Within HISS, the V_Au⁰ defect (site 1 of 2) in ordered Zr1.5Ti1.5Au [No. 25] (32 atoms/cell) is found to have a near-Fermi-level density of states (DOS, window half-width ≈ 0.4 eV) of 0.582 states/eV per atom.
Within r²SCAN+D3(BJ), S3Se2Sn2TaTe [No. 8] is found to have a mean nearest-neighbour (NN) distance of selenium for a coordination number of 3 of 2.669 Å and a mean nearest-neighbour (NN) distance of tellurium for a coordination number of 3 of 2.918 Å.
CoNi2AuN [P4/mmm] was studied in PBEsol+DMFT, where its maximum PM-phase persistent d-shell moment equals 1.219 μ_B and its max. instantaneous d moment equals 1.699 μ_B.
The Cd_Mg defect in CMgSc2Sn [No. 10] (on 1 of 6 sublattice sites) was studied in PET-OMAD-S (machine-learned potential), where its ΔE_sub equals 0.94 eV.
Within optPBE-vdW, the S_Se defect in Se2Te3Y6 [No. 12] (on 1 of 6 sublattice sites) is found to have a near-Fermi-level density of states (DOS, window half-width ≈ 0.4 eV) of 0.637 states/eV per atom.
The V_O⁰ defect in InOTi3 [No. 63] (30 atoms/cell) was studied in DFT-r2SCAN, where its near-Fermi-level density of states (DOS, window half-width ≈ 0.4 eV) equals 0.720 states/eV per atom.
Within DFT-r2SCAN, a (100)-oriented Al3Ti2 surface [No. 139] (5.6 Å thick film) is found to have a mean distance to the closest neighbouring atom of 2.703 Å, a geometric slab thickness excluding atomic radii of 5.614 Å and a minimum interatomic distance of 2.637 Å.
The V_Ni⁰ defect (14-fold site) in Al4CoIrNi2 [No. 107] (32 atoms/cell) was studied in BLYP, where its near-Fermi-level density of states (DOS, window half-width ≈ 0.4 eV) equals 0.499 states/eV per atom, its spin polarization ratio near the Fermi energy equals -0.74 %, its net μ_spin per cell equals 0.406 μ_B and its max. atomic spin moment m_s equals 0.267 μ_B.